Calculated properties

α-cristobalite SiO2(101) with 4.9 single silanols per nm², band of the bend of OH bonded to Si (the lower in wavenumber of 2 such; 2 modes per cell) at the reacting site after the step Hf-O-H* + HfCl4 → Hf-O-HfCl3* + HCl (earlier: HfCl4 binds at O-H and loses Cl as HCl, then H2O replaces the grafted group's Cl with OH, releasing HCl (three times)), 1.6 nm² cell
functional: rev-vdW-DF2
remark: such values missed their lab check in r2SCAN+rVV10; the product may have lower forms; less sure, as it couples to atoms that were held
intensity-weighted ⟨ν̃_harm⟩: 857 cm-1

gas-phase ion-pair formation e⁻ + GaMe3(CO) → GaMe2(CO)⁺ + CH3⁻ + e⁻
functional: ωB97M-V//ωB97X-D3(BJ)
remark: not checked against measurements
thermochemical threshold at 0 K: 8.82 eV

clean NiSi(010) (Pnma setting, b the shortest axis), reaction aniline → C6H6N* + H* (by C-H scission), lateral cell area: 1.13 nm²
functional: r²SCAN+rVV10
remark: not checked against measurements; the slab has a lower form
adsorbed-product state energy with respect to the isolated reactants: -2.17 eV

amorphous InGaZnO_x (In/Ga/Zn molar ratio 1/3/2), O atom (bonded to 1 In, 1 Ga and 1 Zn; 2.89 Å from the defect) at interstitial H (charge +1; as a hydroxyl; nearest metals Zn at 2.5 Å, In at 2.5 Å, Ga at 2.5 Å, Zn at 2.6 Å and In at 2.7 Å)
functional: r2SCAN
remark: such values missed their lab check; a learned potential made the glass
¹⁷O NMR quadrupolar coupling parameter C_Q: 5.51 MHz
EFG tensor asymmetry: 0.41

CF2/α-Al2O3(0001) (clean surface), molecularly adsorbed at 0.73 per nm²
functional: RPA@PBEsol//r²SCAN+rVV10
remark: not checked against measurements; at best metastable, as a reacted form is lower in r2SCAN+rVV10
adsorption energy (negative if bound): -0.93 eV

bixbyite In2O3, gold interstitial
functional: r2SCAN
QTAIM charge of the Au atom with the defect in the +4 charge state: 1.14 e
QTAIM charge of the Au atom with the defect in the +2 charge state: 0.62 e
QTAIM charge of the Au atom with the defect in the +1 charge state: 0.37 e

a-InGaZnO4 (low density, 5.53 g/cc), Zn atom (bonded to 4 O; to 5 O without the defect; 2.25 Å from the defect) at an O vacancy (charge 0; the missing O was bonded to 1 Ga and 3 Zn; nearest metals Zn at 1.7 Å, Ga at 1.8 Å, Zn at 2.2 Å, Zn at 3.3 Å and Zn at 3.5 Å)
functional: HSE06 on r²SCAN geometries
remark: such values missed their lab check; a learned potential made the glass
C_Q (e²qQ/h) of ⁶⁷Zn: -34.8 MHz

Si(001) 2x1 (rest of the surface covered with Cl), reaction Si(SiH3)4(g) → Si(SiH3)3* + SiH3* (dissociative adsorption) at the two atoms of one dimer (bare Si and bare Si), periodic cell with a 2.36 nm² cross section
functional: RPBE//r²SCAN+rVV10
remark: r2SCAN+rVV10 missed its lab check on barriers
E(TS) − E(adsorbed reactants): 1.31 eV
transition-state energy relative to the separated reactants: 1.67 eV
activation barrier for the reverse reaction: 1.39 eV
overall energy barrier (largest rise from any state to a subsequent one): 1.67 eV

S-decorated O vacancy near the interface of amorphous SiO2 on amorphous InGaZnO4, 1.3 Å into the a-InGaZnO4 from interface 1
functional: HSE06
remark: one site in one model; a lower structure may be missing; includes a wider rearrangement of the stack; not checked against measurements
binding energy of S relative to a free S atom (positive if bound), charge state +2 before and after binding: 2.16 eV
binding energy of S relative to a free S atom (positive if bound), Fermi level at the VBM of amorphous InGaZnO4: 5.51 eV
energy released on binding a free S atom, with the Fermi level at mid-gap of amorphous InGaZnO4: 2.89 eV

wurtzite ZnO [P63mc], F on O's site next to N on O's site, charge +1, spin 1/2, about Cs symmetry, nucleus: Zn with 1 N at 1.94 Å and 3 O at 1.98 to 1.99 Å, 1.94 Å from the atom with the most spin
functional: r²SCAN on HSE06 geometries
remark: the isotropic part lacks core polarization
isotropic hyperfine coupling constant of ⁶⁷Zn: -24.2 MHz
axial hyperfine parameter b(⁶⁷Zn) (where A∥ = a + 2b): -2.94 MHz

amorphous In-Ga-Zn oxide (In:Ga:Zn = 1:3:6), O atom (neighbours Ga at 1.81 Å (which has 3 O), Ga at 1.83 Å (3 O), Zn at 2.04 Å (4 O); 2.63 Å from the defect) at an O vacancy holding one H (charge 0; as H on metal; the missing O was bonded to 1 Ga and 3 Zn; nearest metals Ga at 1.8 Å, Zn at 1.9 Å, Zn at 2.2 Å, Zn at 2.7 Å and Zn at 3.3 Å)
functional: HSE06 on r²SCAN geometries
remark: a learned potential made the glass; this form is never the stable one in HSE06
s-orbital spin population in the atom's PAW sphere: 0.005 electrons
p spin population ρp inside the atom's PAW sphere: 0.054 electrons

AlH2I adsorbed on Mo(110)
functional: detailed balance with unit sticking on RPBE//rev-vdW-DF2
remark: the same calculation in rev-vdW-DF2 missed its lab check on binding energies; a bond is so stretched that an adsorbate may be little more than its pieces
base-10 logarithm of the desorption rate constant in s⁻¹ at 200 °C: -12.6
base-10 logarithm of the desorption rate constant in s⁻¹ at 300 °C: -7.6
base-10 logarithm of the desorption rate constant in s⁻¹ at 400 °C: -4.0

SiH2(OSiH3)–OSiH3 + HF reaction in water (Si–O cleavage, cluster model of hydrogen silsesquioxane), associative attack at 1 molar etchant, with 3 more water molecules included explicitly
functional: PBE0-D3(BJ)/SMD//B3LYP-D4
remark: this method missed its lab check
largest free energy barrier at 25 °C measured from the reactants or any preceding minimum: 50.4 kJ mol⁻¹
log10 of the per-bond transition state theory rate in s⁻¹ at 25 °C in 1 M etchant: 4.0

unsupported (001) nanosheet comprising 7 cationic layers of m-ZrO2 (P21/c), clean surface
functional: HSE06 on r²SCAN+rVV10 geometries
remark: not checked against measurements; the k-mesh can miss a band edge
mean electron affinity χ of the two faces, referenced to the bulk conduction band minimum: 3.09 eV

dissociative electron attachment to gas-phase SnOI2 yielding O⁻ and SnI2
functional: PBE0-D3(BJ)//ωB97X-D3(BJ)
remark: not checked against measurements
thermochemical threshold at 0 K: 1.06 eV

aqueous cleavage of the Si-Si bond of SiF-Si across the dimer of a nine-atom cage cut from Si(100) and capped with H (a cluster model of silicon) by F⁻, associative attack at 1 molar etchant, with 3 more water molecules included explicitly
functional: ωB97M-V/C-PCM//B3LYP-D4
remark: this method missed its lab check; in ωB97M-V/SMD it lies below a neighboring minimum, so is no barrier from that side
free energy of the Si–F bond-forming transition state TS1 relative to the isolated reactants at 25 °C: 28.1 kJ mol⁻¹

orthorhombic TiSi2 [#70], substitutional vanadium impurity at the titanium site, lattice parameters ordered a < b < c
functional: RPBE
remark: not checked against measurements
E_f − E_f,min for V sites, Ti-rich limit bounded by zero native defect formation energy: 0.00 eV
E_f − E_f,min for V sites, Si-rich limit bounded by zero native defect formation energy: 0.00 eV
relative formation energy of V (most stable site = 0) at chemical potentials midway between the two limits: 0.00 eV

NH3 binding to [Mn(NH3)5(H2O)]²⁺ in water (giving [Mn(NH3)6]²⁺ + H2O)
functional: r²SCAN-D4/SMD//B3LYP-D4 with 12 explicit outer waters
remark: the same calculation in ωB97M-V/SMD missed its lab check; the method's mean absolute error on like measurements is 1.9 log units
log K for binding at 25 °C: 1.9

clean Ru(0001), reaction Hf(OtBu)4 → C16H35HfO4* + H* (by C-H scission; Hf(OtBu)4 = tetrakis(tert-butoxo)hafnium) at a full inhibitor layer of bis(dimethylamino)dimethylsilane (bound by SiMe2(NMe2)2 → SiC6H17N2* + ½ H2; 1.9 per nm²), less one molecule per cell,, surface cell area 1.57 nm², p = 10 Pa
functional: transition-state theory on optB88-vdW//r²SCAN+rVV10
remark: not checked against measurements; with estimated vibrations
Arrhenius activation energy for reaction from the adsorbed state (250 °C): 0.67 eV
log10 of the first-order rate constant for reaction of the adsorbed species, in s⁻¹, at 250 °C: 4.9
log10(k_rev/s⁻¹) at 250 °C: 6.9
log10 γ (γ = reaction probability per collision) at 250 °C: -0.7

the gas-phase reaction W(NEtMe)6 → W(NHMe)(NEtMe)5 + C2H4
functional: ωB97M(2)//PBE0-D3(BJ)
remark: not checked against measurements
heat of reaction at 298 K (ΔH, negative if exothermic): 72.6 kJ mol⁻¹

TaN [P-6m2], free-standing 0.87 nm diameter [0001] nanowire, 16 atoms per repeat, as Ta8N8
functional: RPBE on rescaled r²SCAN geometries
remark: not checked against measurements
energy ΔE above the bulk crystalline phase (T = 0 K): 0.738 eV/atom
excess energy per unit nominal surface area at 0 K: 2.35 J/m^2

clean (110)-oriented RuAl surface, surface Ru atom (bonded to 2 H, 6 Al and 4 Ru, and to B of the adsorbate; 0.2 Å above the adsorbate-free surface's top heavy atom) beside reacted B2H6 (split into B2H4 (on Ru) and 2 × H (on Ru)), 1.00 nm⁻² coverage
functional: RPBE ΔSCF on r²SCAN+rVV10 geometries
remark: its lab check passed, but had no case like this; other products may be lower
Ru 3d5/2 core-level shift with respect to the substrate line: 0.76 eV

cubic (B1) Al0.67Sc0.33N with 6.25% Be on the cation sublattice and 2.08% compensating vacancies on the N sublattice, 0 GPa, Al29Sc16Be3N47 quasirandom supercell, single configuration
functional: HSE06 on r²SCAN+rVV10 geometries
remark: this method missed its lab check
calculated band gap (counting any defect levels): 2.43 eV

gaseous Mo(OSi(OSiH3)3)(NH2)F4
functional: ωB97X-D3(BJ)
molecular dipole moment: 4.20 D

amorphous InGaZnO_x (In/Ga/Zn molar ratio 10/1/1), In atom (bonded to 5 O; to 6 O without the defect; 2.51 Å from the defect) at an O vacancy (charge +2; the missing O was bonded to 4 In; nearest metals In at 2.2 Å, In at 2.5 Å, In at 2.6 Å, In at 2.6 Å and In at 3.7 Å)
functional: LAK on r²SCAN geometries
remark: such values missed their lab check, which had only other elements; a learned potential made the glass
¹¹⁵In NQCC (C_Q): 176 MHz

monoclinic HfO2 [P21/c], Mg on Hf's site next to a vacancy of O, charge -1, spin 1/2, on the O site with 3 Hf at a mean 2.08 Å, about C1 symmetry, nucleus: O with 3 Hf at 2.05 to 2.11 Å, 2.11 Å from the atom with the most spin
functional: HSE06
smallest-magnitude principal value of the ¹⁷O hyperfine tensor: -3.02 MHz
intermediate-magnitude principal value of the ¹⁷O hyperfine tensor: -3.63 MHz
¹⁷O HFC principal value Aii (greatest in magnitude): -14.0 MHz
core correction A1c to the ¹⁷O Fermi-contact hyperfine coupling: 1.40 MHz

adlayer of TiCp on Al-terminated Al3Ti(110), simulation cell of 1.4 nm² in the surface plane
functional: rev-vdW-DF2
remark: the program warned about an electronic state
work function at an adsorbate density of 1.4 nm⁻²: 3.95 eV
layer-averaged Bader charge of the adsorbates at a surface density of 1.4 nm⁻²: 0.41 e
work function at an adsorbate density of 4.3 nm⁻²: 3.51 eV

Sn-doped polar orthorhombic HfO2 (Pca2₁) with Sn on 25% of cation sites, stress-free, one Hf24Sn8O64 SQS, monodomain, 1 = long axis, 3 = polarization direction with fluorite as the nonpolar reference
functional: PBEsol
remark: not checked against measurements
stiffness matrix element C44: 85 GPa
stiffness matrix element C55: 61 GPa
stiffness matrix element C66: 115 GPa

gaseous PtMe3, name: trimethylplatinum
functional: CCSD(T)//ωB97X-D3(BJ)
remark: not checked against measurements
vertical IP: 7.38 eV
adiabatic IE: 6.49 eV
EA (vertical): 1.15 eV
adiabatic electron affinity (EA_a): 2.11 eV

Cl-passivated Si(001)-(2×1) with one C atom immediately below the reaction site, reaction H(g) + Cl* → HCl(g) (abstraction by a radical) at a surface Si atom, 2.36 nm² slab cell
functional: HSE06-D3(BJ)//r²SCAN+rVV10 with a CCSD(T) cluster correction
remark: r2SCAN+rVV10 missed its lab check on barriers
surface reaction barrier from the adsorbed reactant, E_act: 0.57 eV
transition-state energy relative to the separated reactants: 0.55 eV
reverse barrier from the adsorbed products: 1.08 eV
overall reaction barrier, maximum energy rise from any state to a subsequent state, including product desorption: 0.57 eV

reaction Rh(chd)* + O* → Rh(cyclo[CH2CHCHCHCHCH])* + OH* on Rh(211), chd: 1,3-cyclohexadiene
functional: rev-vdW-DF2
r(C···H) of the scissile bond in the transition structure: 1.34 Å
H-O bond length in the transition state (forming bond): 1.26 Å
imaginary frequency of the transition state (magnitude, rigid slab): 1417 cm-1
net charge on the adsorbate at the saddle point (Bader partitioning): -0.37 e
ZPE correction to Ea,fwd: -0.09 eV

(Mg, Zr)-codoped w-AlN with Mg on 16.7% and Zr on 16.7% of cation sites, (0001) monodomain film, in-plane biaxial strain +3%, a single quasi-random Al32Mg8Zr8N48 configuration
functional: r²SCAN+rVV10
clamped-ion contribution to the piezoelectric constant e33: -0.26 C/m2
ionic contribution to the piezoelectric coefficient e33: 3.67 C/m2
clamped-ion elastic stiffness constant c33: 345 GPa